With N12, we obtain for Ag6GeSO8 [I41/amd, no. 141] (remark: doubtful: it includes the strain energy of another functional's geometry) an energy of formation of -0.75 eV/atom. Calculations on ordered Ga0.75Al0.25As0.875Sb0.125 [Cm, no. 8] with PET-OMAD-S (machine-learned potential) yield an energy of formation of -0.30 eV/atom. With DFT-r2SCAN, we obtain for Cd6Te5Se [Cm, no. 8] an energy of formation of -0.59 eV/atom. Calculations on ZrP2O7 [Pnnm, no. 58] with SevenNet-0 (machine-learned potential) yield an energy of formation of -2.66 eV/atom. With optB86b-vdW, we obtain for YTi2Co3 [P4/mmm, no. 123] (remark: doubtful: it includes the strain energy of another functional's geometry) an energy of formation of -0.34 eV/atom. Calculations on InAgCu6Ni4Sn4 [C2/m, no. 12] with DFT-r2SCAN yield an energy of formation of 0.01 eV/atom. With DFT-PBEsol, we obtain for ordered YHf0.5Ti1.5Rh3 [I4mm, no. 107] an energy of formation of -0.78 eV/atom. Calculations on TiV2N [P4/nmm, no. 129] with PET-MAD-S 1.6 (machine-learned potential) yield an energy of formation of -1.01 eV/atom. With PBEsol+D3, we obtain for Ga3N2P [Cmc21, no. 36] (remark: doubtful: it includes the strain energy of another functional's geometry) an energy of formation of -0.55 eV/atom. Calculations on Hf4Ti4NiPd3 [Pm] with r2SCAN+rVV10 yield an energy of formation of -0.38 eV/atom. Calculations on CaY2O2 [I4/mmm] with DFT-r2SCAN yield an energy of formation of -2.53 eV/atom. With BEEF-vdW, we obtain for Ir2O2F3 [C2/c, no. 15] (remark: doubtful: it includes the strain energy of another functional's geometry) an energy of formation of -1.10 eV/atom. With PET-OMat-S (machine-learned potential), we obtain for Cd4SnS4Se [R3m, no. 160] an energy of formation of -0.48 eV/atom. With DFT-PBEsol, we obtain for LaCoPdSb2 [P4/nmm, no. 129] an energy of formation of -0.79 eV/atom. Calculations on Ag3AsSe4 [Pmn21, no. 31] with DFT-r2SCAN yield an energy of formation of -0.11 eV/atom. With AM05, we obtain for Y9Al3SO2 [P-3m1, no. 164] (remark: doubtful: it includes the strain energy of another functional's geometry) an energy of formation of -1.22 eV/atom.